First-principles data

compound  space group  functional  result
LiTi3N2  P63/mmc  DFT-r2SCAN  crystal density 3.85 g/cm³; E_hull (compound itself excluded from the hull) 167 meV atom⁻¹; atomization energy per atom 5.43 eV per atom; total DOS at the Fermi energy 0.65 per eV per atom
In5As3S3  Cm  DFT-r2SCAN  crystal density 4.81 g/cm³; E_hull (compound itself excluded from the hull) 29 meV atom⁻¹; atomization energy per atom 3.21 eV per atom